Calculated properties

According to r2SCAN meta-GGA, an In atom (bonded to 5 O; to 6 O without the defect; 3.16 Å from the defect) at interstitial H (charge +1; as a hydroxyl; nearest metals Ga at 2.4 Å, Zn at 2.5 Å, In at 2.9 Å, Zn at 2.9 Å and Zn at 3.0 Å) in a-InGaZnO₄ at a low density of 5.24 g/cm³ (remark: such values missed their lab check, which had only other elements; a learned potential made the glass; includes a lasting rearrangement of the glass) has a ¹¹⁵In quadrupole coupling C_Q (eQV_zz/h) of 150 MHz and an EFG asymmetry parameter η of 0.20.